Computed values

## orthorhombic Pd3Sr2 in Immm
HSE06 results
N(E) within ~0.2 eV of E_F: 0.279 states/eV per atom

## monoclinic Ga4O7Sr in C2/c, -0.75% uniaxial strain along [010]
r2SCAN results
distance from Ga to its farthest first-shell neighbor: 1.888 Å
average lateral strain: 0.211 %